DFT results

Crystal  Symmetry  System  Functional  Remark  Result
Cl_O in amorphous In-Ga-Zn-O (In:Ga:Zn = 2:1:1)  -  on a threefold-coordinated O site with In neighbors at 2.02, 2.06 and 2.12 Å in the pristine host  HSE06  a learned potential made the glass; not checked against measurements; one site in one model  reaction energy for filling the oxygen vacancy with ½Cl₂ (charge state 0 → +1, Fermi level at the CBM, negative if favorable) -0.66 eV; reaction energy for filling the oxygen vacancy with ½Cl₂ (charge state +2 → +1, Fermi level at the CBM, negative if favorable) -1.17 eV
molybdenum telluride Mo₃Te₄  R3̄, no. 148  DFT-r2SCAN optimised crystal structure  HSE06  its Fermi surface is small, so slight doping could change this greatly; this method found a gap on its coarse mesh, which may be false  specific Sharvin conductance, (0001) plane 0.0347 ×10¹⁵ S/m²; specific Sharvin conductance, (101̄0) plane 0.0519 ×10¹⁵ S/m²; specific Sharvin conductance, (112̄0) plane 0.0511 ×10¹⁵ S/m²; specific Sharvin conductance, (101̄1) plane 0.0433 ×10¹⁵ S/m²
a-InGaZnO₄ (low density, 5.53 g/cc)  -  O atom (bonded to 2 In and 2 Zn; 3.26 Å from the defect) at an O vacancy (charge 0; the missing O was bonded to 2 In and 2 Ga; nearest metals Ga at 1.7 Å, In at 1.8 Å, In at 2.4 Å, Ga at 2.5 Å and In at 3.3 Å)  r2SCAN  not checked against measurements; a learned potential made the glass; with the core hole its sign may differ  initial-state O 1s core-level binding energy shift relative to the O average in the defect-free film -0.36 eV; initial-state O 1s core-level shift (CLS) from the same atom's binding energy in the pristine structure 0.04 eV
vacant Al site on the Al-terminated (111) facet of NiAl (structure type CsCl)  -  unreconstructed surface, lowest-energy termination  r2SCAN  not checked against measurements; this ideal face wouldn't be stable in equilibrium  E_f^eff at 300 °C (relative to stoichiometric bulk) 0.49 eV
gaseous AuH  -  name: gold monohydride  ωB97M-V without VV10//ωB97X-D3(BJ)  -  total dipole moment 1.76 D
CHCC(a) → CH(a) + C2(a) on the ruthenium (0001) surface  -  -  harmonic transition-state theory on rev-vdW-DF2  this method missed its lab check on barriers  log10(k_f/s⁻¹) at 200 °C 2.4; log10(k_f/s⁻¹) at 300 °C 4.2; log10(k_f/s⁻¹) at 400 °C 5.4; log10 of the reverse rate coefficient in s⁻¹ per surface site at 300 °C, for unit coverages of the reacting species 2.1
clean Si(001)-2×1, strained by +3.0% in its plane  -  reaction SiH4(g) → SiH3* + H* (dissociative adsorption) at the two atoms of one dimer (bare Si and bare Si), 2.51 nm² cell  RPBE//r2SCAN+rVV10  r2SCAN+rVV10 missed its lab check on barriers  energy barrier measured from the adsorbed state 0.21 eV; ΔE‡ measured from the infinitely separated reactants 0.20 eV; reverse activation barrier E_a(rev) 1.97 eV
ScI₂* + H* → ScI* + HI* step on the (111) surface of Al₃Sc with mixed Al/Sc termination  -  -  optB88-vdW//rev-vdW-DF2  this method puts whole depositions too far uphill  ΔE_rxn (species adsorbed separately) 2.68 eV
elemental rhodium (Rh)  Fm3̄m, no. 225  Zn replacing Rh at the coherent twin interface with (111) twin plane  r2SCAN  -  Bader charge of Zn at the site nearest the fault plane 0.51 e; nearest-neighbor distance of Zn on the site nearest the fault plane 2.689 Å; Bader charge on Zn in the bulk-like region far from the fault 0.52 e; d_NN(Zn) far from the fault 2.683 Å; relaxation volume Ω_rel in the bulk-like region distant from the fault -0.3 Å^3
iridium (Ir)  Fm3̄m, no. 225  interstitial oxygen  r2SCAN  -  relaxation volume V_rel calculated with a supercell of 216 lattice sites 12.0 Å^3; nearest defect atom–Ir distance 1.94 Å; Q_Bader(O), defect atom -0.95 e
amorphous In-Ga-Zn oxide (In:Ga:Zn = 1:3:6)  -  O atom (neighbours Ga at 1.82 Å (which has 4 O), Ga at 1.83 Å (4 O), Zn at 2.17 Å (5 O); 2.45 Å from the defect) at interstitial H (charge -1; as H on metal; nearest metals Ga at 1.6 Å, Zn at 1.9 Å, Zn at 2.6 Å, Ga at 2.7 Å and Ga at 3.1 Å)  HSE06 on r2SCAN geometries  such values missed their lab check; a learned potential made the glass; usually not the lowest form at this charge  nuclear quadrupole coupling constant C_Q of ¹⁷O 5.59 MHz; asymmetry parameter η of the electric field gradient tensor 0.86
N_O in amorphous In-Ga-Zn-O (In:Ga:Zn = 4:2:3)  -  mean over 3 sites with 1 In + 1 Ga + 2 Zn around the defect's anion, Fermi level at the conduction band minimum, against ½N2 and ½O2  HSE06  a learned potential made the glass; not checked against measurements, and a related check on crystals missed  E_f (q = -1) 3.83 eV